## rhombohedral cerium gallate (CeGaO3) in R-3c
r²SCAN results
strong-absorption onset (α = 10 μm⁻¹): 4.844 eV
reflectivity at 589 nm: 13.34 %
index of refraction at 589 nm: 2.151
589 nm extinction coefficient: 0.013
index of refraction at 193 nm: 2.406
193 nm extinction coefficient: 0.582

## monoclinic ordered CdS0.75Te0.125Se0.125 in Pm
PBE0 results
strong-absorption onset (α = 10 μm⁻¹): 3.604 eV
reflectivity at 589 nm: 17.48 %
index of refraction at 589 nm: 2.435
589 nm extinction coefficient: 0.062
index of refraction at 193 nm: 2.708
193 nm extinction coefficient: 1.182

## triclinic ordered Mg0.8Zn0.2S0.2Se0.8 in P1
PBEsol+D3(BJ) results
strong-absorption onset (α = 10 μm⁻¹): 3.697 eV
reflectivity at 589 nm: 18.94 %
index of refraction at 589 nm: 2.541
589 nm extinction coefficient: 0.000
index of refraction at 193 nm: 2.216
193 nm extinction coefficient: 1.511

## orthorhombic PbGe2Si5 in Fmm2
B3LYP results
strong-absorption onset (α = 10 μm⁻¹): 2.799 eV
reflectivity at 589 nm: 35.06 %
index of refraction at 589 nm: 3.904
589 nm extinction coefficient: 0.017
index of refraction at 193 nm: 1.425
193 nm extinction coefficient: 3.299

## orthorhombic Ba2Lu2CuAgS6 in Amm2
HSE06 results
strong-absorption onset (α = 10 μm⁻¹): 3.959 eV
reflectivity at 589 nm: 21.11 %
index of refraction at 589 nm: 2.700
589 nm extinction coefficient: 0.000
index of refraction at 193 nm: 2.286
193 nm extinction coefficient: 1.636

## CsK3H4S2Se2 in P1
r²SCAN results
strong-absorption onset (α = 10 μm⁻¹): 4.410 eV
reflectivity at 589 nm: 8.322 %
index of refraction at 589 nm: 1.811
589 nm extinction coefficient: 0.000
index of refraction at 193 nm: 1.908
193 nm extinction coefficient: 0.584

## orthorhombic ZnAg2SiS4 in Fmm2
PBEsol results
strong-absorption onset (α = 10 μm⁻¹): 2.867 eV
reflectivity at 589 nm: 24.67 %
index of refraction at 589 nm: 2.967
589 nm extinction coefficient: 0.128
index of refraction at 193 nm: 2.470
193 nm extinction coefficient: 1.873

## cubic silver tetracyanoborate (AgBC4N4) in P-43m
GW (G₀W₀@r²SCAN) results
strong-absorption onset (α = 10 μm⁻¹): 7.559 eV
reflectivity at 589 nm: 4.308 %
index of refraction at 589 nm: 1.524
589 nm extinction coefficient: 0.000
index of refraction at 193 nm: 1.736
193 nm extinction coefficient: 0.000

## RuAl3 in P42/mnm
r²SCAN results
strong-absorption onset (α = 10 μm⁻¹): 1.205 eV
reflectivity at 589 nm: 43.81 %
index of refraction at 193 nm: 1.527
193 nm extinction coefficient: 2.617

## Mg2AlGa3Ge2N8 in Cm
r²SCAN results
strong-absorption onset (α = 10 μm⁻¹): 3.869 eV
reflectivity at 589 nm: 16.47 %
index of refraction at 589 nm: 2.360
589 nm extinction coefficient: 0.108
index of refraction at 193 nm: 2.857
193 nm extinction coefficient: 0.923